First-principles data

Compound	Case	Method	Remark	Result
amorphous HfO$_{2}$ with 6.7×10¹⁴ OH/cm²	reaction [C2H5O]* + Ru(EtCp)2 → EtCp* + [C2H5O]Ru(EtCp) (Ru(EtCp)2 = bis(ethylcyclopentadienyl)ruthenium) at a full inhibitor layer of ethanol (bound by EtOH + OH* → C2H5O* + H2O; 5.9 per nm²), 1.19 nm² cell, gas at 10 Pa	transition-state theory on optB88-vdW//r²SCAN+rVV10	not checked against measurements; an inhibitor lifts off the surface, over an unknown barrier; from a constrained structure, not a true saddle; one patch of a glass that a learned potential made; the final products' energy is unknown; with estimated vibrations	base-10 logarithm of the per-site net rate in s⁻¹ at 150 °C, assuming no competing reactions -47.3; base-10 logarithm of the per-site net rate in s⁻¹ at 250 °C, assuming no competing reactions -38.6; base-10 logarithm of the per-site net rate in s⁻¹ at 350 °C, assuming no competing reactions -32.7
bare Cu(111) slab	tetrakis(dimethylamido)hafnium adsorbed on a full inhibitor layer of benzotriazole (bound by benzotriazole → C6H4N3* + ½ H2; 4.7 per nm²), 1.48 nm² cell	transition-state theory on r²SCAN+rVV10	not checked against measurements; with estimated vibrations	log10(k$_{des}$/s⁻¹) for molecular desorption at 150 °C 12.1